First-principles data

r2SCAN+rVV10 predicts that the reaction O-H* + O-B(OiPr)2* → (O)2B(OiPr)* + iPrOH (later ligand exchange; following O-H* + B(OiPr)3 → O-B(OiPr)2* + iPrOH; the grafted B is bonded to one O of the surface) on a-SiO2 slab with a surface OH concentration of 4.1 per nm² (1.45 nm² surface cell) (remark: this method missed its lab check on barriers; one patch of a glass that a learned potential made) has an activation energy of 0.91 eV, a reverse activation barrier Ea,r with respect to the adsorbed products of 0.31 eV and a largest energy rise from any state to any later state along the reaction coordinate, including product desorption of 1.09 eV.